DFT results

SiHCl₃(ads) on Mo(110) | detailed balance with unit sticking on rev-vdW-DF2 (remark: this method missed its lab check on binding energies; some starts fell apart, so it may be short-lived) | log10(k_d/s⁻¹) for desorption at 200 °C: 10.2 | log10(k_d/s⁻¹) for desorption at 300 °C: 11.2 | log10(k_d/s⁻¹) for desorption at 400 °C: 11.8